slab model of the orthorhombic Pca21 HfO2 (100) surface (free-standing, 6 cation layers), polar c direction, nothing adsorbed, each 51 Å² 1×2 cell with 1 O vacancy and 2 In in place of Hf, In in the second cation plane from the top | r2SCAN+rVV10 (remark: not checked against measurements) | average effective coordination number (ECN) of indium atoms: 5.55 | mean In bond distance: 2.148 Å | mean QTAIM charge of In: 1.96 e | In–In nearest-neighbour separation: 3.64 Å | minimum In–oxygen vacancy separation: 2.09 Å | change in bond vectors far from the dopant atoms (mean): 0.02 Å